When the reaction SiF* + H* → HF* + Si* on Si-terminated ZrSi2(021) (axes c < a < b) is calculated with harmonic transition-state theory on r²SCAN+rVV10//rev-vdW-DF2 (remark: the same calculation in rev-vdW-DF2 missed its lab check on barriers), the log10 of the site-normalized forward rate constant in s⁻¹ at unit coverages, 200 °C is -13.5, the log10 of the site-normalized forward rate constant in s⁻¹ at unit coverages, 300 °C is -8.9, the log10 of the site-normalized forward rate constant in s⁻¹ at unit coverages, 400 °C is -5.6 and the 300 °C reverse rate constant per site at unit coverages, log10(k/s⁻¹) is 6.4.

When near-interface O vacancy in SiO$_{2}$/GaN(1$\bar{1}$00) (a-SiO$_{2}$ side, 2.3 Å from interface 1, site with 2 Si nearest neighbors) is calculated with HSE06 (remark: one site in one model; this method missed its lab check; includes rebonding), the 1D configuration coordinate offset ΔQ, charge states +2/0 is 11.2 amu^½ Å.

When gaseous LaCl3(PMe3) (name: trichloro(trimethylphosphine)lanthanum) is calculated with binary-encounter-Bethe (BEB) theory on Hartree-Fock orbitals with an ωB97M-V threshold (remark: not checked against measurements), the total ionization cross section at an incident electron energy of 70 eV is 26.2 Å², the total ionization cross section at an incident electron energy of 100 eV is 25.1 Å², the total ionization cross section at an incident electron energy of 200 eV is 19.4 Å², the total ionization cross section at an incident electron energy of 500 eV is 11.1 Å² and the total ionization cross section at an incident electron energy of 1000 eV is 6.68 Å².

We ran r²SCAN+rVV10 on the band of the rock of CH3 bonded to Al (mixed with the Al-C stretch of CH3 bonded to Al; 2 modes per cell) at the reacting site before the step Cl* + AlMe2* → AlMe2Cl (earlier: AlMe2Cl monomer dissociates at its bond to Cl) on clean (111) surface of rhodium (lateral cell size 1.0 nm²) and found that its relative weight of the specified vibration in the band is 68 %.

When the 11 non-hydroxyl O atoms (those within 4 Å of the defect) at interstitial H (charge +1; as a hydroxyl; nearest metals In at 2.5 Å, In at 2.5 Å, In at 2.7 Å, Ga at 2.7 Å and Ga at 2.7 Å) in amorphous In-Ga-O with In:Ga = 1:2 is calculated with r2SCAN (remark: not checked against measurements; a learned potential made the glass; without the cell's charged background, about 0.2 eV higher per unit of positive charge), the average initial-state O 1s BE shift vs. the same atoms in the defect-free cell is 0.12 eV.

When the reaction Ti(N(CH3)2)3(Cp)* → Ti(CH3NCH2)(N(CH3)2)2(Cp)* + H* on Si-terminated C54-TiSi2(111) precovered with 8.8 Cl per nm² (simulation cell of 1.82 nm² in the surface plane) is calculated with rev-vdW-DF2 (remark: this method missed its lab check on clean surfaces' barriers; the surface itself rearranges; the layer rearranges into a lower form than its reference; an adsorbed state may be short-lived; counts from the reactant's rearranged layer; may include a further rebuilding of the surface; only an estimate, as no saddle converged), the activation energy from the adsorbed reactant is 0.33 eV.

When a Cl atom (bonded to Hf, and to 2 Hf of the surface) of intact adsorbed HfCl4 on bare monoclinic HfO2(001) (coverage 0.95 per nm²) is calculated with r²SCAN ΔSCF on r²SCAN+rVV10 geometries (remark: not checked against measurements; the surface is metastable, as it has a lower form; partly dissociated, with a bond stretched by over 18%; a bond of the surface opens), the chemical shift ΔE$_{b}$ of the chlorine 2p3/2 binding energy relative to chlorine bonded to hafnium in HfCl$_{4}$ vapour is -1.11 eV, the initial-state contribution to the chlorine 2p3/2 chemical shift from chlorine bonded to hafnium in HfCl$_{4}$ vapour is 0.29 eV and the final-state relaxation contribution to the Cl 2p3/2 chemical shift from chlorine bonded to hafnium in the free HfCl$_{4}$ molecule is -1.40 eV.

We ran r²SCAN-D4//ωB97X-D3(BJ) on the product complex of the gas-phase ligand exchange ReCl5 + Zn(C2H5)2 → Re(C2H5)Cl4 + Zn(C2H5)Cl (triplet) (remark: not checked against measurements; strong spin-orbit coupling is left out) and found that its enthalpy relative to the separated reactants at 298 K is -179.1 kJ mol⁻¹.

When an O atom (neighbours Ga at 1.83 Å (which has 4 O), Ga at 1.84 Å (4 O), Zn at 1.94 Å (4 O); 2.25 Å from the defect) at an O vacancy (charge 0; the missing O was bonded to 2 Ga and 1 Zn; nearest metals Ga at 1.4 Å, Ga at 1.7 Å, Zn at 2.3 Å, Ga at 3.1 Å and Ga at 3.1 Å) in amorphous Ga-Zn oxide (Ga:Zn = 2:1) is calculated with r2SCAN (remark: such values missed their lab check; a learned potential made the glass), the C_Q (e²qQ/h) of ¹⁷O is 5.65 MHz and the asymmetry η$_{Q}$ of the quadrupole coupling tensor is 0.47.

When the etch step (*O)3SiF + FNO(g) → (*O)2SiF2 + *ONO (FNO breaking the Si-O back bond) on amorphous SiO$_{2}$ with a surface F coverage of 4.1 nm⁻² (central Si with r(Si–F) = 1.56 Å and r(Si–O) = 1.61, 1.62, 1.64 Å before reaction, scissile bond 1.64 Å, A$_{cell}$ = 1.45 nm²) is calculated with r²SCAN+rVV10 (remark: one patch of a glass that a learned potential made; one site of one small amorphous model; the surface is metastable, as it has a lower form; charges from the smooth valence density), the QTAIM charge of the reacting O atom in the transition state is -1.34 e, the QTAIM charge of the reacting Si atom in the transition state is 3.28 e, the QTAIM charge of the reacting F atom in the transition state is -0.79 e and the QTAIM charge of the reacting N atom in the transition state is 1.00 e.

When Mg on In's site next to W on In's site in bixbyite In2O3 (space group Ia-3) (charge +2, on the In site with 6 O at 2.18 Å and the In site with 6 O at 2.13 to 2.23 Å, atom: Mg with 6 O at 2.04 to 2.51 Å, part of the defect) is calculated with r²SCAN ΔSCF (remark: such values missed their lab check, which had only other elements; the frozen core may make Mg's shifts 10 to 20% too large), the Mg 2p core-level binding energy shift relative to substitutional Mg on the In site in charge state -1 is 1.30 eV, the initial-state contribution to the Mg 2p core-level shift relative to substitutional Mg on the In site in charge state -1 is 1.29 eV and the final-state screening term in ΔE$_{B}$(Mg 2p) relative to Mg_In(q = -1) is 0.01 eV.

When the band of the rock of CH3 bonded to three Ru (4 modes per cell) at the reacting site before the step AlMe2* → AlMe* + Me* (earlier: AlMe3 monomer dissociates at its bond to Me) on clean (0001) surface of ruthenium (lateral cell size 1.0 nm²) is calculated with r²SCAN+rVV10 (remark: such values missed their lab check in r2SCAN+rVV10; one Me had left the Al atom beforehand, which the equation doesn't show; other bonds also changed, which the equation doesn't show), the intensity-weighted mean harmonic frequency is 449 1/cm and the harmonic frequency ω of the deuterated analog (D for H) is 333 1/cm.

We ran G0W0@ωB97X-D3(BJ)//ωB97X-D3(BJ) on gaseous Cu(nacnac)(NH3) (name: ammine(N,N'-dimethyl-2,4-pentanediiminato)copper) (remark: not checked against measurements) and found that its binding energy of occupied level 13, counted from the highest, with levels of like energy grouped is 13.3 eV, its binding energy of occupied level 14, counted from the highest, with levels of like energy grouped is 13.4 eV, its binding energy of occupied level 15, counted from the highest, with levels of like energy grouped is 13.8 eV, its binding energy of occupied level 16, counted from the highest, with levels of like energy grouped is 14.0 eV, its binding energy of occupied level 17, counted from the highest, with levels of like energy grouped is 14.7 eV and its binding energy of occupied level 18, counted from the highest, with levels of like energy grouped is 15.0 eV.

When the gas-phase protolysis InF3 + PH3 → In(PH2)F2 + HF is calculated with transition-state theory with Eckart tunneling on PBE0-D3(BJ)//ωB97X-D3(BJ) (remark: the same calculation in ωB97M-V missed its lab check on rates), the decadic logarithm of the reaction rate constant in cm³ per molecule per second at 100 °C in the high-pressure limit is -12.7, the decadic logarithm of the reaction rate constant in cm³ per molecule per second at 200 °C in the high-pressure limit is -12.8, the decadic logarithm of the reaction rate constant in cm³ per molecule per second at 300 °C in the high-pressure limit is -12.8 and the decadic logarithm of the reaction rate constant in cm³ per molecule per second at 400 °C in the high-pressure limit is -12.8.

When Pt on Si's site in 4H-SiC (space group P63mc) (4H polytype, charge +1, spin 1/2, on the hexagonal site of Si, about Cs symmetry, nucleus: C with 3 Si at 1.86 to 1.87 Å and 1 Pt at 2.07 Å, 2.07 Å from the atom with the most spin) is calculated with DD-PBE0 on HSE06 geometries, the isotropic HFCC for ¹³C is 38.7 MHz, the dipolar ¹³C hyperfine coupling constant T (A∥ = a$_{iso}$ + 2T) is 22.4 MHz and the net spin within the atom's Voronoi cell is 0.236 electrons.

When an O atom (bonded to 2 Ga and 1 Zn at 1.81 to 1.98 Å) in amorphous In-Ga-Zn oxide (In:Ga:Zn = 1:4:1) (defect-free, quenched sample 3) is calculated with LAK on r²SCAN geometries (remark: such values missed their lab check; a learned potential made the glass), the C_Q (e²qQ/h) of ¹⁷O is 4.89 MHz.

When interstitial Zn near the interface of amorphous HfO2 on amorphous In3GaZn2O8 (2.7 Å into the amorphous In3GaZn2O8 from interface 2, bonded to 4 O at charge +2, Fermi level at the VBM of amorphous In3GaZn2O8, against hcp Zn) is calculated with HSE06 (remark: one site in one model; includes a wider rearrangement of the stack; the defect moves or rebonds away from this site; a hybrid's energy for a metal is a doubtful reference; not checked against measurements), the formation energy of the +2 charge state is -5.03 eV.

When Pt at an interstitial site in sapphire (Al$_{2}$O$_{3}$) (defect charge -1, electron spin 1/2, point symmetry ~C1) is calculated with DD-PBE0 on HSE06 geometries (remark: this charge is never the stable one), the integrated spin density summed over all Al sites is 0.22 electrons, the integrated spin density summed over all O sites is 0.56 electrons and the integrated spin density summed over all Pt sites is 0.22 electrons.

When an O atom (bonded to 1 In and 2 Ga; to 1 In and 3 Ga without the defect; 3.96 Å from the defect) at interstitial H (charge +1; as a hydroxyl; nearest metals Ga at 2.4 Å, Ga at 2.6 Å, In at 2.7 Å, Ga at 2.8 Å and Ga at 3.0 Å) in amorphous In-Ga-Zn-O (In:Ga:Zn = 2:3:1) is calculated with LAK on r²SCAN geometries (remark: such values missed their lab check; a learned potential made the glass), the C_Q (e²qQ/h) of ¹⁷O is 3.14 MHz.

When the binding of NO$_{3}$⁻ to [Sn(NO$_{3}$)(H$_{2}$O)$_{3}$]⁺ in water to form [Sn(NO$_{3}$)$_{2}$(H$_{2}$O)$_{2}$] and H$_{2}$O (ligand, in any protonation state: nitrate) is calculated with PBE0-D3(BJ)/SMD//B3LYP-D4 with 12 explicit outer waters (remark: the same calculation in ωB97M-V/SMD missed its lab check; the method's mean absolute error on like measurements is 3.3 log units), the decadic logarithm of the complexation constant at 25 °C is -4.1.

When a shorted capacitor of polar (Pca21) HfO2 (001) between Rh(110) electrodes (8 cation planes thick, fcc Rh strained to fit the film, abrupt single-domain model, polarization counted from cubic fluorite, polarized from bottom to top, with one O moved from the film's outermost layer into the electrode at the bottom interface, one per 79 Å², neutral cell) is calculated with r²SCAN+rVV10 (remark: this method missed its lab check), the energy cost of moving the O atom from the film into the electrode is 3.11 eV.

When gaseous Se(NH2)(NEt2) (name: amido(diethylamido)selenium) is calculated with ωB97M-V//ωB97X-D3(BJ) (remark: the ion is at best metastable), the E(cation, optimized) − E(cation, neutral geometry) is -1.21 eV.

When the band of the antisymmetric Zr-O stretch of O bonded to Hf and two Zr (mixed with the skeletal bend at Hf bonded to three Cl and three O; one mode per cell) at the reacting site after the step O-H* + HfCl4 → O-HfCl3* + HCl on hydroxylated monoclinic ZrO2(001), with 7.5 bridging OH per nm² (1.1 nm² cell) is calculated with r²SCAN+rVV10 (remark: the product may have lower forms; less sure, as it couples to atoms that were held), the relative weight of the specified vibration in the band is 37 %.

When a Zn atom (bonded to 4 O at 1.98 to 2.00 Å) in amorphous In-Ga-Zn-O (In:Ga:Zn = 5:1:6) (quenched, defect-free, sample ID 7) is calculated with LAK on r²SCAN geometries (remark: such values missed their lab check; a learned potential made the glass), the zinc-67 quadrupolar coupling C_Q is -13.1 MHz.